Simulation summary

According to DFT-PBEsol, Lu<sub>2</sub>CrAlO<sub>6</sub> (P4/mmm) (remark: not the ground state; without LO-TO splitting) has a maximum zone-center phonon frequency (no LO-TO splitting) of 865 cm⁻¹.
According to MACE-MPA-0 (machine-learned potential), MoAu3 (R-3m) (remark: without LO-TO splitting) has a maximum zone-center phonon frequency (no LO-TO splitting) of 162 cm⁻¹.
At the SevenNet-l3i5+D3(BJ) (machine-learned potential) level, BaYLiSSe2 (Cmcm) (remark: without LO-TO splitting) shows a maximum zone-center phonon frequency (no LO-TO splitting) of 377 cm⁻¹.
According to EAM (force field), Fe2PdNi5 (Pbam) (remark: without LO-TO splitting) has a maximum zone-center phonon frequency (no LO-TO splitting) of 290 cm⁻¹.
According to SOGGA, an ultrathin sheet of GeSeTe (-0.5% in-plane biaxial strain) (remark: without LO-TO splitting) has a maximum zone-center phonon frequency (no LO-TO splitting) of 258 cm⁻¹.
At the PET-OMat-S (machine-learned potential) level, V<sub>2</sub>Fe<sub>3</sub>Ni<sub>3</sub> (Pmmm) (remark: without LO-TO splitting) shows a maximum zone-center phonon frequency (no LO-TO splitting) of 273 cm⁻¹.
According to DFT-PBEsol, Ti<sub>4</sub>GaC<sub>2</sub>O (P-6m2) (remark: without LO-TO splitting) has a maximum zone-center phonon frequency (no LO-TO splitting) of 690 cm⁻¹.
At the EAM (force field) level, Ag<sub>5</sub>Cu<sub>3</sub> (P2/m) (remark: without LO-TO splitting) shows a maximum zone-center phonon frequency (no LO-TO splitting) of 233 cm⁻¹.
According to SevenNet-0 (machine-learned potential), TiGaBr<sub>6</sub> (R-3) (remark: without LO-TO splitting) has a maximum zone-center phonon frequency (no LO-TO splitting) of 199 cm⁻¹.
According to DFT-PBEsol, Zr<sub>2</sub>GeAs<sub>3</sub> (P-4m2) (remark: without LO-TO splitting) has a maximum zone-center phonon frequency (no LO-TO splitting) of 229 cm⁻¹.
At the SOGGA level, Mg<sub>2</sub>ZnAl (Amm2) (remark: without LO-TO splitting) shows a maximum zone-center phonon frequency (no LO-TO splitting) of 310 cm⁻¹.
At the EAM (force field) level, Ti6MoFe (I4/mmm) (remark: without LO-TO splitting) shows a maximum zone-center phonon frequency (no LO-TO splitting) of 288 cm⁻¹.